According to B3LYP-D4/C-PCM, the second transition state in the aqueous cleavage of the Si-O bond of Si(OH)3-OC(O)CH3 (a cluster model of deposited SiO2) by F⁻ (3 further explicit waters, etchant at 1 mol/L, associative path; at this point: Si-O breaks) has a r(Si–O_leaving) of 2.253 Å and a magnitude of the imaginary vibrational frequency of 141 cm-1. According to B3LYP-D4/C-PCM, the third transition state in the aqueous cleavage of the Si-O bond of SiF3-OZr(OH)3 (a cluster model of a silicate of Zr) by F⁻ (3 further explicit waters, etchant at 1 mol/L, associative path; at this point: Si-O forms and H transfer) has a r(Si–O_leaving) of 1.702 Å, a magnitude of the imaginary vibrational frequency of 91 cm-1, a forming Si–O bond distance of 2.953 Å and an angle between the forming bond and the leaving-group bond of 73 deg. According to ωB97X-D3(BJ), the post-reactive complex for SiH(OCH3)3 + AlH3 → SiH2(OCH3)2 + AlH2(CH3O) (ligand exchange, gas phase) (S = 0) has a d(Si–O) for the bond broken by the reaction of 1.96 Å, a silicon-oxygen bond order from Mayer analysis for the bond that the reaction breaks of 0.50, a d(Al–H) for the bond broken by the reaction of 3.52 Å, an aluminum-hydrogen bond order from Mayer analysis for the bond that the reaction breaks of 0.00, a separation of the silicon and hydrogen atoms between which the reaction forms a bond of 1.49 Å and a Si-H Mayer bond order (bond formed by the reaction) of 0.97. According to B3LYP-D4/C-PCM, the third transition state in the aqueous cleavage of the Si-O bond of Si(CF3)(OH)2-OSiH3 (a cluster model of a low-k film or a silane's monolayer) by water (3 further explicit waters, in pure water, associative path; at this point: H transfer) has a r(Si–O_leaving) of 1.860 Å and a magnitude of the imaginary vibrational frequency of 568 cm-1. At the B3LYP-D4/C-PCM level, the second transition state in the aqueous cleavage of the Si-O bond of Si(OSiH3)2(OH)-OH (a cluster model of SiO2) by OH⁻ (3 further explicit waters, etchant at 1 mol/L, associative path; at this point: Si-O breaks and H transfer) shows a r(Si–O_leaving) of 2.428 Å and a magnitude of the imaginary vibrational frequency of 169 cm-1. At the B3LYP-D4/C-PCM level, INT2 for Si–O cleavage by HF in the SiO2 cluster model SiF3-OSiH3 in aqueous solution (4 further explicit waters, etchant at 1 mol/L, associative path; at this point: adduct) shows a r(Si–O_leaving) of 1.758 Å. At the B3LYP-D4/C-PCM level, the third transition state in the aqueous cleavage of the Si-O bond of SiF3-OTi(OH)3 (a cluster model of a silicate of Ti) by F⁻ (3 further explicit waters, etchant at 1 mol/L, associative path; at this point: H transfer) shows a r(Si–O_leaving) of 1.756 Å and a magnitude of the imaginary vibrational frequency of 685 cm-1. According to B3LYP-D4/C-PCM, the second transition state in the aqueous cleavage of the Si-O bond of Si(CH3)(OH)2-OSiH3 (a cluster model of a low-k organosilicate) by H2O2 (keeping its O-O bond) (3 further explicit waters, etchant at 1 mol/L, associative path; at this point: H transfer) has a r(Si–O_leaving) of 1.908 Å and a magnitude of the imaginary vibrational frequency of 559 cm-1. According to B3LYP-D4/C-PCM, the second transition state in the aqueous cleavage of the Si-O bond of Si(OH)3-OB(OH)3⁻ (a cluster model of borosilicate glass) by H2F3⁻ (3 further explicit waters, etchant at 1 mol/L, associative path; at this point: H transfer) (remark: continuum solvation is poor at so high a charge) has a r(Si–O_leaving) of 1.781 Å and a magnitude of the imaginary vibrational frequency of 441 cm-1. According to B3LYP-D4/C-PCM, the second transition state in the aqueous cleavage of the Si-O bond of SiF-O at a corner of the cube Si8O12, whose other corners bear H (a cluster model of SiO2) by HF (3 further explicit waters, etchant at 1 mol/L, associative path; at this point: H transfer) has a r(Si–O_leaving) of 1.929 Å and a magnitude of the imaginary vibrational frequency of 266 cm-1.